## antifluorite rubidium(I) oxide [#225], (110) slab, 19.0 Å thick film
DFT-HSE06 results
theoretical min. direct gap: 1.792 eV

## Zn2TlRbSb2 [#164], (11-20) slab, 4.5 Å thick film
DFT-HSE06 results
theoretical min. direct gap: 1.533 eV

## Sb2STe2 [#10], two-dimensional structure, thickness of 2 layers
r2SCAN+D3(BJ) results
theoretical min. direct gap: 0.483 eV

## ordered In0.25Al0.75P0.5Sb0.5 [#160], (11-20) slab, 8.4 Å thick film
DFT-PBEsol results
theoretical min. direct gap: 1.202 eV

## SrHI (strontium hydride iodide) [#129]
HISS results
theoretical min. direct gap: 4.842 eV

## SnP2O6F2 [#147]
HSE06+D3 results
theoretical min. direct gap: 6.928 eV

## SnAg2Se3 [#43]
N12-SX results
theoretical min. direct gap: 0.219 eV

## Sc2InN3 [P4/nmm], (100) surface, 9.6 Å film
DFT-HSE06 results
theoretical min. direct gap: 0.783 eV